Calculated properties

| crystal | space group | case | theory | result |
|---|---|---|---|---|
| TiNbSi4 | F222 | (110) surface, 4.1 Å film | DFT (PBEsol) | surface energy γ 2.16 J/m2 |
| (010) Zr₄CN₃ surface | C2/m | film thickness 4.9 Å | r2SCAN meta-GGA | vacuum work function 2.92 eV |